DFT results

* 2H-WSe2, Ta_W-Cl_Se, 2H polytype, at the measured lattice, charge 0, atom: Se with 2 W at 2.53 Å and 1 Ta at 2.56 Å, 2.6 Å from the defect: r2SCAN meta-GGA ground-state partial charge on selenium from Bader analysis -0.62 e, Bader charge difference Δq of Se (defective minus pristine crystal) -0.08 e